Mg3 O5 Zn2(100) (C2/m, monoclinic), 17.3 Å slab / rigid-ion Morse (force field) / γ_surf 2.8 J/m²
Hf1 O8 Si1 Zr2 (I-4, tetragonal), neutral Si(Zr) center (4-fold site), 24-atom host supercell / DFT-PBEsol / average outward displacement of the defect's nearest neighbors -0.328 angstrom / maximum host-atom displacement Δr_max 0.340 angstrom
B1 N2 Sc1 (C2/m, monoclinic) / DFT-PBE / enthalpy of formation -1.1 eV atom⁻¹
Au1 Pt7 (Fm-3m, cubic) / SevenNet-l3i5 (machine-learned potential) / mixing enthalpy (reference states: Pt and Au, both in space group Fm-3m) 25.97 meV per atom / Poisson's ratio νH in the Hill approximation 0.397 / aggregate compressional wave velocity VP 3.809 km s⁻¹ / transverse sound velocity vt of the polycrystalline aggregate 1.573 km s⁻¹ / Debye temperature ΘD from the average sound velocity 210.5 K
HfZrN2 (P-6m2), Sc substituting for Zr, 1 in 9 / DFT-r2SCAN / near-Fermi-level density of states (DOS, window half-width ≈ 0.4 eV) 0.239 states/eV per atom
Si3GeC2O4 (C2) / HSE06@PBE / calculated minimum direct band gap 3.772 eV
Li1 Na1 Nb2 O6 (R3, rhombohedral) / HSE06@PBE / calculated largest Eg near the Fermi energy 5.079 eV / calculated HOMO-LUMO energy gap ΔEHL 5.079 eV
Co1 Fe3(010) (Cmmm, orthorhombic), 6.0 Å slab / DFT-PBE / near-Fermi-level density of states (DOS, window half-width ≈ 0.2 eV) 0.912 states/eV per atom / spin polarization near EF -58.34 % / largest single-site spin moment (m_max) 2.739 Bohr magnetons
zinc-blende SiGe (F-43m), Sb substituting for Si, 1 in 16 / SevenNet-0 (machine-learned potential) / ΔE_sub 0.3 eV
LaLuO3 (P3m1), (11-20) surface, 7.5 Å film / DFT-PBEsol (remark: doubtful: it includes the strain energy of another functional's geometry) / γ_surf 1.1 J/m²
Mo2 Nb1 S8 W1 (Pmm2, orthorhombic), Se(S) center (site 4 of 4), sublattice concentration 1/16 / PBE+D3(BJ) / ΔE_sub 0.6 eV
Hf1 Mo4 Zr1 (F-43m, cubic), neutral V(Zr) center, 24-atom host supercell / DFT-PBEsol / near-Fermi-level density of states (DOS, window half-width ≈ 0.4 eV) 0.789 states/eV per atom